First-principles data

compound, symmetry, system, functional, remark, result
the reaction HCO* → CO* + H* on Ru(0001), -, -, harmonic transition-state theory on r2SCAN+rVV10//rev-vdW-DF2, "the same calculation in rev-vdW-DF2 missed its lab check on barriers; no saddle, as the path falls straight to the products", "log10 of the forward rate constant in s⁻¹ (200 °C) 13.0; log10 of the forward rate constant in s⁻¹ (300 °C) 13.1; log10 of the forward rate constant in s⁻¹ (400 °C) 13.1; log10 of the backward rate constant in s⁻¹ (300 °C, per site at unit coverages) 1.7"
single gas-phase pair of neutral O and Xe atoms, -, "spin treatment: unrestricted, state: lowest found", scalar-relativistic LDA, unlike r2SCAN's, net number of unpaired spins (2.2 Å apart) 0.00
InGaZnO4, #10, "N_i defect, ordered-cation model, N↑ − N↓ equivalent to 0 μB at q = +3 and 1 μB at q = +2", HISS + one-dimensional multiphonon theory with HSE06 coupling, "an unsure charge correction; other routes probably dominate; depends on where the coupling is taken; such values missed their lab check badly, and real capture can be far faster", direct multiphonon capture cross-section at 300 K (electron capture at charge +3) 2.4e-18 cm²
P diffusion along the Σ5 (310)[001] symmetric tilt grain boundary in fcc Cu, -, -, RPBE, the same calculation in r2SCAN missed its lab check; may depend on the cell's width, migration barrier of the P interstitial or interstitialcy (along [1-30]) 1.23 eV
amorphous In-Zn mixed oxide with a molar In-to-Zn ratio of 1:1, -, "O atom (bonded to 4 In; 3.31 Å from the defect) at interstitial H (charge -1; as a hydroxyl; nearest metals Zn at 2.5 Å, Zn at 2.6 Å, Zn at 2.7 Å, In at 2.8 Å and Zn at 3.0 Å)", LAK on r2SCAN geometries, "such values missed their lab check; a learned potential made the glass; it may ionize in a larger cell; metals trap two of the electrons, and in HSE06 such forms are almost never as stable as charge +1; includes a lasting rearrangement of the glass", quadrupole coupling C_Q of ¹⁷O 2.01 MHz
the gas-phase reaction cyclo[C(CH2CH3)(SiH3)CHCHCHCH] → cyclo[CH(CH2CH3)CHCHCHCH] + SiH2, -, -, PBE0-D3(BJ), -, magnitude of the transition state's imaginary frequency 997 cm-1; Si-H distance in the transition state (breaking bond) 1.526 Å; Si-C distance in the transition state (breaking bond) 2.478 Å; C-H distance in the transition state (forming bond) 1.545 Å
a-In–Ga–Zn–O with cation ratio In:Ga:Zn = 2:3:1, -, "O atom (bonded to 2 In and 2 Ga at 1.85 to 2.31 Å), pristine, quenched model 1", HSE06 on r2SCAN geometries, such values missed their lab check; a learned potential made the glass, quadrupole coupling C_Q of ¹⁷O -2.47 MHz
Si(110)/SiO2 system, -, "Si dangling bond (backed by three Si, a centre of the Pb family) near the interface, 0.7 Å into the Si from interface 2, total charge 0, reaction: Si• + H2 → Si-H + H", LC-ωPBE, "one path at one site in one model; the bonds that change differ from those named; the released atom ends up bonded, not free; the same calculation in HSE06 missed its lab check", forward barrier 1.06 eV; reverse barrier 0.53 eV; reaction energy (final less initial state) 0.53 eV
gaseous HfI(NMe2)3, -, name: tris(dimethylamido)iodohafnium, binary-encounter-Bethe (BEB) theory on Hartree-Fock orbitals with an ωB97M-V threshold, not checked against measurements; Hartree-Fock's electronic state may differ from DFT's, total electron-impact ionization cross section at 10 eV 0.969 Å²; total electron-impact ionization cross section at 12 eV 2.94 Å²; total electron-impact ionization cross section at 15 eV 6.32 Å²; total electron-impact ionization cross section at 20 eV 13.1 Å²; total electron-impact ionization cross section at 30 eV 23.0 Å²; total electron-impact ionization cross section at 50 eV 30.9 Å²
methylated amorphous SiO2 with 2.8 Si-CH3/nm² and 1.4 OH/nm² (model of SiOCH), -, "reaction O-H* + SiMe2(C2H4CF3)(NMe2) → O-SiMe2(C2H4CF3)* + HNMe2 (SiMe2(C2H4CF3)(NMe2) = (dimethylamino)dimethyl(3,3,3-trifluoropropyl)silane), lateral cell area 1.45 nm², under 10 Pa of gas", transition-state theory on optB88-vdW//r2SCAN+rVV10, r2SCAN+rVV10 missed its lab check on sticking probabilities; one patch of a glass that a learned potential made; the slab may have a lower form, Arrhenius activation energy of the reaction from the adsorbed state (250 °C) 0.48 eV; log10 of the rate constant of the reaction from the adsorbed state in s⁻¹ (250 °C) 6.7; log10 of the reverse rate constant in s⁻¹ (250 °C) -0.9; log10 of the reaction probability per collision (250 °C) -2.0
gas-phase abstraction Rh(acac)(cod) + OH → Rh(cyclo[CH2CH2CHCHCH2CHCHCH])(acac) + H2O, -, "acac: acetylacetonate, cod: 1,5-cyclooctadiene", ωB97X-D3(BJ), -, Hirshfeld charge on the Rh in the first product 0.35 e; O-H distance (new bond in the second product) 0.96 Å; O-H Mayer bond order (new bond in the second product) 1.00; Hirshfeld charge on the O in the second product -0.33 e
CuAu-type MgIn, -, -, PBEsol, not checked against measurements, ballistic conductance per area (across the (001) plane) 0.884 ×10¹⁵ S/m²; ballistic conductance per area (across the (100) plane) 0.951 ×10¹⁵ S/m²; ballistic conductance per area (across the (110) plane) 1.03 ×10¹⁵ S/m²; ballistic conductance per area (across the (101) plane) 0.937 ×10¹⁵ S/m²; ballistic conductance per area (across the (111) plane) 1.02 ×10¹⁵ S/m²; ballistic conductance per area (mean over all planes) 0.970 ×10¹⁵ S/m²
chlorine atom bound to the bare iridium(111) surface, -, at an adsorbate coverage of 0.98 per square nanometre, vdW-DF2, -, shortest bond from adsorbate Cl to surface Ir 2.62 Å
gas-phase dissociative electron attachment e⁻ + SnMe3(acac) → SnMe2(acac) + CH3⁻, -, acac: acetylacetonato, r2SCAN-D4//ωB97X-D3(BJ), not checked against measurements, thermochemical threshold energy at 0 K 2.64 eV
4H-SiC, P63mc, "Cr on C's site, on the 2a site with 4 Si neighbours at a mean 1.89 Å", r2SCAN with HSE06 band edges, a charge may not be stable; this method missed its lab check, highest stable charge 3 e
Si-terminated tetragonal MoSi2(112) with Sn substituted for one first-layer Si atom, -, -, rev-vdW-DF2, this method missed its lab check on pure metals, "substitution energy (Sn taken from solid α-Sn, Si returned to solid Si) -0.48 eV; segregation energy (from the like site 4.4 Å deep, negative if this site is favored) -2.26 eV"
adsorbate-free Rh(111), -, "surface Rh atom (bonded to 9 Rh, and to N of the adsorbate; 0.2 Å above the adsorbate-free surface's top heavy atom) beside intact adsorbed N2, surface concentration Γ = 1.01 nm⁻²", PBEsol ΔSCF on r2SCAN+rVV10 geometries, -, "core-level Rh 3d5/2 binding energy (from the Fermi level, calibrated to one measured line) 307.35 eV; core-level Rh 3d5/2 binding-energy shift (relative to the substrate's own line) 0.13 eV"
initially bare m-HfO2(-111) after substitution of 3.1 O/nm² by 2 F per O removed, -, surface area of 1.31 nm² per cell, r2SCAN+rVV10, -, mean Bader charge before the modification (surface Hf bonded to 1 F of the added atoms) 2.69 e; mean Bader charge after the modification (surface Hf bonded to 1 F of the added atoms) 2.74 e; mean length of the intact back bonds to O before the modification (surface Hf bonded to 1 F of the added atoms) 2.165 Å; mean length of the intact back bonds to O after the modification (surface Hf bonded to 1 F of the added atoms) 2.146 Å
clean Si(001)-(2×1) apart from the reaction site, -, "reaction GeH2* → GeH* + H* (decomposition of an adsorbed fragment; the group's H moves to a surface Si atom that is two bonds from its site) bridging the two atoms of one dimer (Si and Si), A = 2.36 nm² per surface cell", r2SCAN+rVV10, not checked against measurements; the path was followed in a higher electronic state, reaction energy -0.38 eV
the aqueous cleavage of the Al-O bond of Al(OH)F(H2O)-OAl(OH)2(H2O) (a cluster model of Al2O3) by H3PO4, -, "3 further explicit waters, etchant at 1 mol/L, a path on which the metal first binds the new group", ωB97M-V/SMD//B3LYP-D4, "this method missed its lab check; the metal has fewer neighbors than in many solids, so may react far more easily than its film; the metal may hold too few waters; ωB97M-V's barriers on metals are below measured ones; forms with a further bridge, which can be much lower, were left out", gas-phase electronic part of the Gibbs energy barrier at 25 °C 115.2 kJ/mol; continuum solvation part of the Gibbs energy barrier at 25 °C -56.5 kJ/mol; zero-point part of the Gibbs energy barrier at 25 °C -9.1 kJ/mol; thermal enthalpy part of the Gibbs energy barrier at 25 °C 1.3 kJ/mol; entropic (-TΔS) part of the Gibbs energy barrier at 25 °C -4.9 kJ/mol
GaF3(01-12) with one added GaF3 unit, -, "reaction Ga(hfac)3* → Ga(hfac)3(g) at the added Ga atom (originally bonded to 6 F), 2.01 nm² cell", r2SCAN+rVV10, not checked against measurements; a state may be metastable, desorption energy of the etch product 2.65 eV
clean RuAl(110), -, "N atom (bonded to H and 2 C, and to Ru of the surface) of intact adsorbed HNMe2, surface concentration Γ = 1.00 nm⁻²", r2SCAN ΔSCF on r2SCAN+rVV10 geometries, "its lab check passed, but had no case like this", "core-level N 1s binding energy (from the Fermi level, calibrated to one measured line) 400.05 eV"
gas-phase reaction Hf(MeCp)(OiPr)3 → Hf(MeCp)(OiPr)2 + OiPr, -, -, ωB97M(2)//PBE0-D3(BJ), not checked against measurements, bond dissociation enthalpy at 298 K 480.1 kJ/mol
"freestanding ZrO2 membrane with (101) faces and 3 cation layers, derived from the tetragonal P42/nmc polymorph", -, "Miller indices refer to a 3.6 × 3.6 × 5.2 Å cell, 4 O per 45 Å² cell on each surface replaced by 2 F each", HSE06 on r2SCAN+rVV10 geometries, not checked against measurements, energy of the crystal that it was cut from relative to the bulk monoclinic (P21/c) phase 95.3 meV per cation
HfZrO4, #65, La_Zr defect, r2SCAN with HSE06 band edges + a polaron self-interaction correction, this method missed its lab check on levels, zero phonon line (electron capture at charge 0) 4.73 eV; relaxation energy (electron capture at charge 0) 1.19 eV; mean phonon energy (electron capture at charge 0) 49 meV; lower bound on the Huang Rhys factor (electron capture at charge 0) 24.3; classical barrier to nonradiative capture (electron capture at charge 0) 2.62 eV; emission width at 300 K (electron capture at charge 0) 0.66 eV
TiSi2, #70, "unsupported (010) film with a thickness of 0.41 nm, made, a < b < c setting, 6 atomic planes, Si-terminated top and bottom, as-cut spacing of 0.72 Å to the next Ti plane, 300 K, I ∥ [100]", PBEsol on rescaled r2SCAN geometries, not checked against measurements; partly reconstructed from the ideal cut; very sensitive to the Fermi level, ballistic conductance per width (Fermi level shifted by -0.2 eV) 1.63 G₀/nm; ballistic conductance per width (Fermi level shifted by -0.1 eV) 1.43 G₀/nm; ballistic conductance per width (Fermi level shifted by +0.1 eV) 2.14 G₀/nm; ballistic conductance per width (Fermi level shifted by +0.2 eV) 2.83 G₀/nm
gaseous ethylamine (EtNH2), -, "C atom (bonded to 3 H and C), free gas-phase molecule", RPBE ΔSCF on r2SCAN+rVV10 geometries, -, "core-level C 1s binding energy (from the vacuum level, calibrated to one measured line) 290.58 eV; core-level C 1s binding-energy shift (relative to C bonded to 4 H in gaseous CH4) -0.26 eV"
bare Mo(110), -, "S atom (in C4H4S; bonded to C, and to 2 Mo of the surface) of reacted thiophene (rearranged), coverage 0.89 per nm²", r2SCAN ΔSCF on r2SCAN+rVV10 geometries, "its lab check passed, but had no case like this; other products may be lower", "core-level S 2p3/2 binding energy (from the Fermi level, calibrated to one measured line) 162.34 eV"
the transition state of the gas-phase abstraction Pt(CH3)2(cod) + H → Pt(CH2)(CH3)(cod) + H2, -, "doublet path; cod: 1,5-cyclooctadiene", ωB97X-D3(BJ), -, magnitude of the imaginary frequency 1440 cm-1; total Hirshfeld charge on the first reactant's atoms 0.06 e; net spin population on the first reactant's atoms 0.57
amorphous TiO2 with 4.1 OH per 100 Å² of surface, -, "reaction MoCl5 → MoCl4* + Cl* at a full inhibitor layer of aniline (bound by aniline + OH* → C6H6N* + H2O; 2.7 per nm²), A = 1.46 nm² per cell", r2SCAN+rVV10, one patch of a glass that a learned potential made, Bader charge of the reacting Ti atom at the transition state 2.23 e; Bader charge of the reacting O atom at the transition state -1.15 e; Bader charge of the reacting Mo atom at the transition state 2.12 e; Bader charge of the reacting Cl atom at the transition state -0.57 e
amorphous Al2O3 with 7.2 F per nm², -, "etch step *AlF + HCl(g) → *AlF-Cl + H (on 1 O) (HCl splitting its H-Cl bond), at a site with one Al that starts bonded to F at 1.78, O at 1.80, O at 1.88, O at 1.88 and O at 1.88 Å, 1.11 nm² cell", transition-state theory on RPBE//r2SCAN+rVV10, "not checked against measurements; a lower path may exist; a surface atom is also pulled from its site; one patch of a glass that a learned potential made; one site of one small amorphous model; the surface is metastable, as it has a lower form", "log10 of the rate of crossing the barrier in s⁻¹ (from the gas at 1 Torr, per free site, 250 °C) 0.7; log10 of the rate of crossing the barrier in s⁻¹ (from the gas at 1 Torr, per free site, 600 °C) 1.6; log10 of the rate constant of crossing the barrier in s⁻¹ (from the adsorbed state, 25 °C) 5.5; log10 of the rate constant of crossing the barrier in s⁻¹ (from the adsorbed state, 250 °C) 8.7"
"w-Al0.67Sc0.33N:(Ti,C) with Ti substituting 8.33% of cations and C substituting 8.33% of anions", -, "no applied stress, one SQS realization with cell contents Al28Sc16Ti4C4N44", LDA, -, longitudinal sound speed along c at open circuit 8.12 km/s